First-principles data

At the RPBE + a wind-force scattering model level, the jump of one solute Nb atom into a neighboring Ag vacancy in silver (Ag) (space group Fm-3m) (hop length 2.9 Å, hop vector (0, 0.5, 0.5) in units of the lattice vectors a, b, c) (remark: the same calculation in r2SCAN missed its lab check; not relaxed in its magnetic state) shows an electron-wind parameter K = ρZ_wind for I ∥ jump vector, counted negative when the wind drives the atom along the electron flow of -805 uOhm cm.
At the DD-r2SCAN + one-dimensional multiphonon theory with HSE06 coupling level, C on O's site in α-quartz SiO2 (space group P3221) (net spin 1 μB at charge +1 and 2 μB at charge 0, in a metastable form at charge +1) (remark: one charge is never the lowest (negative U); such values missed their lab check badly, and real capture can be far faster) shows a hole capture cross section by direct multiphonon emission at 300 K for the defect in charge state 0 of 8.1e-21 cm².